Calculated properties

r²SCAN run on titanium dioxide (TiO2) [P4_2/mnm, #136], rutile-type structure, in tension along [100], other stresses relaxed (remark: past the first instability in r2SCAN) finished: true stress σ at a tensile strain of 2.5% = 3.94 GPa, true stress σ at a tensile strain of 5% = 8.25 GPa, true stress σ at a tensile strain of 7.5% = 12.7 GPa, true stress σ at a tensile strain of 10% = 17.0 GPa, true stress σ at a tensile strain of 12.5% = 21.1 GPa, true stress σ at a tensile strain of 15% = 24.5 GPa
GGA-PBEsol run on scandium trialuminide (Al3Sc) [Pm-3m, #221], L12 structure, under a constant hydrostatic pressure of 8 GPa, in tension along [111], other stresses relaxed, stress and strain counted from the hydrostatic state finished: true stress σ at a tensile strain of 1% = 2.38 GPa, true stress σ at a tensile strain of 2.5% = 5.62 GPa, true stress σ at a tensile strain of 5% = 10.3 GPa, true stress σ at a tensile strain of 7.5% = 14.1 GPa, true stress σ at a tensile strain of 10% = 17.4 GPa, true stress σ at a tensile strain of 12.5% = 20.1 GPa